Computed values

bare Ru(0001) surface, band of the Co-C stretch of CH bonded to two C and Co (mixed with the skeletal bend at CH bonded to two C and Co; one mode per cell) at the reacting site after the step CoCp(CO)2 → Co(C5H5)(CO)* + CO*, simulation cell of 1.0 nm² / r²SCAN+rVV10 (remark: the product may have lower forms) / mean length of the bonds involved in the stretch 2.079 Å / interatomic force constant along the bond axis, from the Cartesian Hessian 5.0 eV/Å² / weight of the assigned motion in the band 62 %
hydroxylated (101) face of α-cristobalite SiO<sub>2</sub> with 4.9 OH nm⁻² present as single silanols, band of the Si-O stretch of OH bonded to Hf and Si (one mode per cell) at the reacting site before the step O-HfI3* + NH3 → O-HfI2(NH2)* + HI (earlier: HfI4 binds at O-H and loses I as HI), simulation cell of 1.6 nm² / GGA-PBEsol / mean length of the bonds involved in the stretch 1.689 Å
AlN(10-10) surface with each top-layer Al capped by one NH<sub>2</sub> and each top-layer N by one H, band of the Al-N stretch of NH2 bonded to Al (one mode per cell), simulation cell of 0.9 nm² / GGA-PBEsol / mean length of the bonds involved in the stretch 1.843 Å
β-Si3N4(0001) with 6.0 NH2 and 6.0 NH per nm², band of the N-H stretch of hydrogen-bonded NH2 bonded to Hf and Si (the lower in wavenumber of 2 such; one mode per cell) at the reacting site after the step N-HfCl(NH2)2* + NH3 → N-Hf(NH2)3* + HCl (earlier: HfCl4 binds at N-H and loses Cl as HCl, then NH3 replaces the grafted group's Cl with NH2, releasing HCl (twice)), 1.5 nm² cell / GGA-PBEsol (remark: the product may have lower forms) / mean length of the bonds involved in the stretch 1.047 Å
bare Ir(111) surface, band of the C-C stretch of CH3 bonded to C (mixed with the antisymmetric deformation of CH3 bonded to C; one mode per cell) at the reacting site after the step Pt(MeCp)Me3 → Pt(MeCp)Me2* + Me*, simulation cell of 1.0 nm² / r²SCAN+rVV10 (remark: other bonds also changed, which the equation doesn't show; the product may have lower forms) / mean length of the bonds involved in the stretch 1.473 Å / interatomic force constant along the bond axis, from the Cartesian Hessian 22.8 eV/Å² / weight of the assigned motion in the band 23 %
bare Mo(110) surface, band of the Al-O stretch of O bonded to Al, C and two Mo (mixed with the skeletal bend at O bonded to Al, C and two Mo; skeletal bend at Mo bonded to Al, 10 Mo and O; the higher in wavenumber of 2 such; one mode per cell) at the reacting site after the step AlMe2(OiPr) → AlMe(OiPr)* + Me*, simulation cell of 1.1 nm² / GGA-PBEsol (remark: the product may have lower forms) / mean length of the bonds involved in the stretch 1.897 Å
amorphous InGaZnO<sub>4</sub> with 6.9 OH/nm², band of the Si-O stretch of OH bonded to Si (mixed with the bend of OH bonded to Ga and In; bend of OH bonded to two Zn; one mode per cell) at the reacting site after the step O-SiH3* + H2O → O-SiH2(OH)* + H2 (earlier: SiH3(NiPr2) binds at O-H and loses NiPr2 as HNiPr2), simulation cell of 1.2 nm² / r²SCAN+rVV10 (remark: one small patch, and a learned potential made the glass; the product may have lower forms) / mean length of the bonds involved in the stretch 1.629 Å / interatomic force constant along the bond axis, from the Cartesian Hessian 26.6 eV/Å² / weight of the assigned motion in the band 36 %
H/Si<sub>0.5</sub>Ge<sub>0.5</sub>(100)-(2×1) with two H per dimer (one on each atom), band of the antisymmetric Si-C stretch of CH3 bonded to Si (mixed with the rock of CH3 bonded to Si; 2 modes per cell) at the reacting site after the step Si-H* + SiMe3(NMe2) → Si-SiMe3* + HNMe2, simulation cell of 1.2 nm² / rev-vdW-DF2 (remark: one random arrangement of the alloy; the product may have lower forms) / mean length of the bonds involved in the stretch 1.885 Å
Ge(100)-(2×1), with one SH and one H on each dimer, and every SH on the same side of the row, band of the S-H stretch of weakly hydrogen-bonded SH bonded to Ge (the higher in wavenumber of 2 such; one mode per cell) at the reacting site after the step S-H* + Hf(NMe2)4 → S-Hf(NMe2)3* + HNMe2, 1.3 nm² cell / r²SCAN+rVV10 (remark: the product may have lower forms) / mean length of the bonds involved in the stretch 1.348 Å / interatomic force constant along the bond axis, from the Cartesian Hessian 24.3 eV/Å² / HB length (H...S) 2.78 Å
zinc-blende ZnS(110), with one H2S for each top Zn, a third of them split into SH and H, band of the S-H stretch of weakly hydrogen-bonded SH2 bonded to Zn (the lower in wavenumber of 2 such; one mode per cell) at the reacting site before the step S-H* + HfCl4 → S-HfCl3* + HCl, 1.2 nm² cell / rev-vdW-DF2 / mean length of the bonds involved in the stretch 1.385 Å
hydroxylated m-HfO<sub>2</sub>(-111) with 2.3 terminal and 2.3 bridging OH groups per nm², band of the O-H stretch of hydrogen-bonded OH bonded to two Hf (2 modes per cell) at the reacting site before the step O-H* + Si(nPr)Cl3 → O-Si(nPr)Cl2* + HCl, simulation cell of 1.3 nm² / GGA-PBEsol / mean length of the bonds involved in the stretch 1.030 Å
otherwise H-covered Si(110), band of the Si-Si stretch of SiH2 bonded to two Si (mixed with the Si-Si stretch of SiH3 bonded to Si; one mode per cell) at the reacting site before the step Si2H5* → SiH* + SiH4(g) (at two bonded surface atoms (Si-Si2H5 and Si-H)), 1.3 nm² cell / GGA-PBEsol / mean length of the bonds involved in the stretch 2.352 Å
GaAs(110), clean surface, band of the symmetric C-H stretch of CH3 bonded to N (2 modes per cell) at the reacting site after the step SiMe3(NMe2) → SiMe3* + NMe2*, simulation cell of 1.4 nm² / r²SCAN+rVV10 (remark: the product may have lower forms) / mean length of the bonds involved in the stretch 1.102 Å / interatomic force constant along the bond axis, from the Cartesian Hessian 26.9 eV/Å²
bare (0001) surface of hexagonal La<sub>2</sub>O<sub>3</sub>, band of the Si-O stretch of O bonded to three La and Si (mixed with the symmetric N-C stretch of CH3 bonded to N; the higher in wavenumber of 2 such; one mode per cell) at the reacting site after the step SiMe3(NMe2) → SiMe3* + NMe2*, simulation cell of 1.2 nm² / r²SCAN+rVV10 (remark: the product may have lower forms) / mean length of the bonds involved in the stretch 1.652 Å / interatomic force constant along the bond axis, from the Cartesian Hessian 22.8 eV/Å² / weight of the assigned motion in the band 43 %
H/diamond(111) (one H on each outermost C), band of the symmetric C-H stretch of CH3 bonded to N (6 modes per cell) at the reacting site after the step C-H* + Hf(NMe2)4 → C-Hf(NMe2)3* + HNMe2, simulation cell of 0.9 nm² / GGA-PBEsol (remark: the product may have lower forms) / mean length of the bonds involved in the stretch 1.113 Å